Computed values

Formula; Symmetry; System; Theory; Remark; Result
MgAg2Zn; Fm-3m; -; r2SCAN; -; "Drude plasma energy 8.9 eV; r.m.s. band velocity at the Fermi level 1.42 ×10⁶ m/s; ω_log 11 meV; root-mean-square phonon energy ħω_2 weighted by electron–phonon coupling 15 meV; product λ⟨ω²⟩ of electron-phonon coupling strength and mean-square phonon energy 69 meV²; median phonon energy weighted by α²F(ω)/ω 10 meV"
SrLaAlS4; P21/m; holes; HSE06 + spin-orbit coupling; -; "thermopower S with 1e+18 carriers/cm³ at 900 K 672 μV/K; thermopower S with 1e+19 carriers/cm³ at 900 K 474 μV/K; thermopower S with 1e+20 carriers/cm³ at 900 K 277 μV/K; thermopower S with 1e+21 carriers/cm³ at 900 K 94 μV/K"
Rb2MnCrS4; Fddd; -; r2SCAN+rVV10; -; "rms displacement of Rb along the a axis at 298 K 0.179 Å; u_rms(Rb) along b at 298 K 0.164 Å; rms thermal displacement of Rb atoms parallel to c at 298 K 0.151 Å; rms displacement of Mn along the a axis at 298 K 0.101 Å; u_rms(Mn) along b at 298 K 0.139 Å; rms thermal displacement of Mn atoms parallel to c at 298 K 0.163 Å"
MgV2O6; C2/c; for T = 300 K; r2SCAN; -; "median v_g (heat carriers, highest-κ direction) 2.8 km s⁻¹; κ-weighted median phonon lifetime for transport along the most conductive direction 1.9 ps"
La3Y5O12; P1; -; r2SCAN; -; "wavenumber ν̃ of the most intense IR line 284 cm⁻¹; integrated IR intensity (strongest peak) 1435 km/mol; total IR intensity 17504 km/mol; wavenumber of the highest-lying longitudinal polar phonon 590 cm⁻¹"
CdZn4S5; P3m1; -; r2SCAN; -; "elastic constant C11 112 GPa; elastic constant C12 54.5 GPa; elastic constant C13 45.5 GPa; elastic constant C33 144 GPa; elastic constant C44 24.1 GPa; elastic constant C14 -0.1 GPa"
InGeIrO6; P-31c; for T = 300 K; r2SCAN; -; "κ_L along a in a single 100 nm grain 7.9 W/m-K; lattice thermal conductivity κ_L of an individual 100 nm crystallite along the b axis 7.9 W/m-K; lattice thermal conductivity κ_L of an individual 100 nm crystallite along the c axis 5.5 W/m-K"
LiHoGe; P-62m; holes in the valence band; r2SCAN + spin-orbit coupling; The undoped crystal's own electrons and holes change the coefficient by 10 μV/K or more up to 10²⁰ per cm³ at 300 K, up to 10²⁰ at 600 K and up to 10²¹ at 900 K, and the second set's often at heavier doping and lower temperature too. Those values, of which some even have their sign reversed, hang on the overlap, and on giving electrons and holes the same relaxation time. r2SCAN can close a real gap. In the DFT code and without spin-orbit coupling, HSE06 gives these bands no gap; "thermopower S with 1e+18 carriers/cm³ at 300 K -37 μV/K; thermopower S with 1e+19 carriers/cm³ at 300 K -34 μV/K; thermopower S with 1e+20 carriers/cm³ at 300 K 19 μV/K; thermopower S with 1e+21 carriers/cm³ at 300 K 27 μV/K"